{"formula": "InGaO₃", "sg": "#36", "case": "+1.5% strain along [100], no Poisson relaxation", "xc": "HSE06+D3(BJ)", "remark": "without LO-TO splitting", "maximum zone-center phonon frequency (no LO-TO splitting) [cm-1]": 732}
{"formula": "Ti₆Nb₃NiPd₂", "sg": "#65", "case": "under +3.38% shear between [100] and [001]", "xc": "DFT (r2SCAN)", "remark": "without LO-TO splitting", "maximum zone-center phonon frequency (no LO-TO splitting) [cm-1]": 265}
{"formula": "InGa", "sg": "P-6m2", "xc": "DFT (PBEsol)", "remark": "without LO-TO splitting", "maximum zone-center phonon frequency (no LO-TO splitting) [cm-1]": 147}
{"formula": "WAl", "sg": "#227", "xc": "DFT (r2SCAN)", "remark": "without LO-TO splitting", "maximum zone-center phonon frequency (no LO-TO splitting) [cm-1]": 359}
{"formula": "VTa₂N₃", "sg": "#155", "xc": "hybrid DFT (HSE06)", "remark": "without LO-TO splitting", "maximum zone-center phonon frequency (no LO-TO splitting) [cm-1]": 655}
{"formula": "BaLaNO", "sg": "#160", "case": "(101̄0) biaxial strain, ε = +1%", "xc": "DFT (r2SCAN)", "remark": "without LO-TO splitting", "maximum zone-center phonon frequency (no LO-TO splitting) [cm-1]": 449}
{"formula": "Hf3S", "sg": "R-3c", "xc": "rev-vdW-DF2", "remark": "without LO-TO splitting", "maximum zone-center phonon frequency (no LO-TO splitting) [cm-1]": 413}
{"formula": "MgZn₃S₂Te₂", "sg": "#5", "case": "+1.6% [100] uniaxial strain", "xc": "PET-OMat-S (machine-learned potential)", "remark": "without LO-TO splitting", "maximum zone-center phonon frequency (no LO-TO splitting) [cm-1]": 332}
{"formula": "VSb₂ (vanadium diantimonide)", "sg": "#140", "case": "(110) biaxial strain, ε = -3%", "xc": "DFT (r2SCAN)", "remark": "without LO-TO splitting", "maximum zone-center phonon frequency (no LO-TO splitting) [cm-1]": 280}
{"formula": "CuGaSTe", "sg": "#164", "xc": "HSE06+D3(BJ)", "remark": "without LO-TO splitting", "maximum zone-center phonon frequency (no LO-TO splitting) [cm-1]": 342}
{"formula": "Li2Ga", "sg": "Cmcm", "case": "-1% uniaxial strain along [010]", "xc": "PET-MAD-S 1.6 (machine-learned potential)", "remark": "without LO-TO splitting", "maximum zone-center phonon frequency (no LO-TO splitting) [cm-1]": 415}
{"formula": "tetragonal YC2", "sg": "I4/mmm", "xc": "N12", "remark": "without LO-TO splitting", "maximum zone-center phonon frequency (no LO-TO splitting) [cm-1]": 1713}
{"formula": "B₄P₂AsSb", "sg": "#38", "case": "at 5 gigapascals", "xc": "DFT (PBEsol)", "remark": "without LO-TO splitting", "maximum zone-center phonon frequency (no LO-TO splitting) [cm-1]": 774}
{"formula": "TiMoS₃Se", "sg": "#156", "case": "+2.25% [112̄0] uniaxial strain", "xc": "r²SCAN+D3(BJ)", "remark": "without LO-TO splitting", "maximum zone-center phonon frequency (no LO-TO splitting) [cm-1]": 423}
{"formula": "Nb6MoSn", "sg": "Pm-3", "xc": "DFT (PBEsol)", "remark": "without LO-TO splitting", "maximum zone-center phonon frequency (no LO-TO splitting) [cm-1]": 256}
{"formula": "ordered MgS₀.₅Te₀.₅", "sg": "#156", "case": "-3% strain along [0001], no Poisson relaxation", "xc": "DFT (r2SCAN)", "remark": "without LO-TO splitting", "maximum zone-center phonon frequency (no LO-TO splitting) [cm-1]": 382}
{"formula": "NiCu₃", "sg": "#221", "xc": "MACE-MPA-0 (machine-learned potential)", "remark": "without LO-TO splitting", "maximum zone-center phonon frequency (no LO-TO splitting) [cm-1]": 242}
{"formula": "Ge₄SnSSe₄", "sg": "#160", "case": "+1.5% [11̄00] uniaxial strain", "xc": "DFT (PBEsol)", "remark": "without LO-TO splitting", "maximum zone-center phonon frequency (no LO-TO splitting) [cm-1]": 229}
{"formula": "Mn2CoAl3", "sg": "P4/mmm", "xc": "DFT (PBEsol)", "remark": "without LO-TO splitting", "maximum zone-center phonon frequency (no LO-TO splitting) [cm-1]": 377}
{"formula": "ScWO₄", "sg": "#65", "case": "same cell size and shape as DyWO₄", "xc": "DFT (PBEsol)", "remark": "without LO-TO splitting", "maximum zone-center phonon frequency (no LO-TO splitting) [cm-1]": 645}
{"formula": "AgSbF6", "sg": "R-3", "case": "at 12 GPa", "xc": "PBEsol+D3(BJ)", "remark": "without LO-TO splitting", "maximum zone-center phonon frequency (no LO-TO splitting) [cm-1]": 652}
{"formula": "ordered Cd₀.₅Zn₀.₅O", "sg": "#141", "xc": "DFT (PBEsol)", "remark": "without LO-TO splitting", "maximum zone-center phonon frequency (no LO-TO splitting) [cm-1]": 464}
{"formula": "ZrNi₂P₂", "sg": "#139", "case": "(100) biaxial strain, ε = -1%", "xc": "DFT (PBEsol)", "remark": "without LO-TO splitting", "maximum zone-center phonon frequency (no LO-TO splitting) [cm-1]": 474}
{"formula": "CaCuNiGa₂", "sg": "#119", "xc": "HSEsol", "remark": "without LO-TO splitting", "maximum zone-center phonon frequency (no LO-TO splitting) [cm-1]": 246}